Task: estimate the r2SCAN+rVV10 result for strontium-doped HfO2, antipolar orthorhombic phase (Pbca), 6.25% of cation sites doped, 3.12% of oxygen sites vacant as compensation (zero external stress, random alloy modelled by one Hf30Sr2O62 SQS).
Answer: ECN(Sr) 7.3, d_mean(Sr), bond length 2.518 Å, ECN(Hf) 6.6, d_mean(Hf), bond length 2.123 Å, ECN(O) 3.3 and d_mean(O), bond length 2.126 Å

Task: estimate the r2SCAN+rVV10 result for HfO2 (polar orthorhombic Pca2₁) doped with Sr on 3.12% of the cation sublattice and charge-balanced by vacancies on 1.56% of O sites (on a (111) polar-phase template at -1% epitaxial strain, in its own energetically favored orientation, one Hf31SrO63 quasirandom configuration).
Answer: ECN(Sr) 6.3, d_mean(Sr), bond length 2.427 Å, ECN(Hf) 6.7, d_mean(Hf), bond length 2.122 Å, ECN(O) 3.4 and d_mean(O), bond length 2.123 Å

Task: estimate the r2SCAN+rVV10 result for perovskite SrTiO3 with 7 Ca for Sr in 8 formula units (one quasi-random cell, stress-free, space group Pm) (remark: not checked against measurements).
Answer: effective co-ordination number of strontium 8.8, max. Sr displacement from ideal site 0.12 Å, average bond length at the Ti sites 1.953 Å, shortest Ti bond length 1.917 Å, effective co-ordination number of titanium 6 and max. Ti displacement from ideal site 0.05 Å

Task: estimate the r2SCAN+rVV10 result for Sr-doped tetragonal (P42/nmc) Hf0.75Zr0.25O2 with Sr on 6.25% of cation sites and compensating vacancies on 3.12% of O sites (zero external stress, random alloy modelled by one Hf23Zr7Sr2O62 SQS) (remark: the tetragonal cell is distorted, and is tetragonal only on average).
Answer: ECN(Sr) 7.0, d_mean(Sr), bond length 2.477 Å, ECN(Hf) 6.6, d_mean(Hf), bond length 2.132 Å, ECN(Zr) 6.7 and d_mean(Zr), bond length 2.150 Å

Task: estimate the r2SCAN+rVV10 result for Hf0.5Zr0.5O2 (polar orthorhombic Pca2₁) doped with Sr on 3.12% of the cation sublattice and charge-balanced by vacancies on 1.56% of O sites ((001) growth plane, -1% biaxial strain, disorder represented by a single quasi-random Zr16Hf15SrO63 supercell).
Answer: ECN(Sr) 6.3, d_mean(Sr), bond length 2.433 Å, ECN(Hf) 6.7, d_mean(Hf), bond length 2.121 Å, ECN(Zr) 6.6 and d_mean(Zr), bond length 2.136 Å

Q: What does r2SCAN+rVV10 give for Sr-doped tetragonal (P42/nmc) ZrO2 with Sr on 3.12% of cation sites and compensating vacancies on 1.56% of O sites (on a (001) polar-phase template at 0% epitaxial strain, in its own energetically favored orientation, one Zr31SrO63 quasirandom configuration)?
A: The ECN(Sr) is 6.8, the d_mean(Sr), bond length is 2.445 Å, the ECN(Zr) is 6.4, the d_mean(Zr), bond length is 2.144 Å, the ECN(O) is 3.2 and the d_mean(O), bond length is 2.147 Å.

Task: estimate the r2SCAN+rVV10 result for perovskite SrTiO3 with 3 Sr replaced by Ba in a supercell of 4 formula units (lowest arrangement found, (111) film at -2% biaxial strain, space group Pm) (remark: not checked against measurements; for one orientation of the dopants).
Answer: effective co-ordination number of strontium 11.8, max. Sr displacement from ideal site 0.10 Å, average bond length at the Ti sites 1.952 Å, shortest Ti bond length 1.879 Å, effective co-ordination number of titanium 5.7 and max. Ti displacement from ideal site 0.13 Å

Q: What does r2SCAN+rVV10 give for Ruddlesden-Popper-type Sr2TiO4 with barium substituting for 4 of the strontium atoms in 4 formula units (most stable configuration found, cell and ions fully relaxed, P4/nmm symmetry) (remark: not checked against measurements)?
A: The effective co-ordination number of strontium is 8.5, the max. Sr displacement from ideal site is 0.07 Å, the average bond length at the Ti sites is 1.971 Å, the shortest Ti bond length is 1.955 Å, the effective co-ordination number of titanium is 6 and the max. Ti displacement from ideal site is 0.14 Å.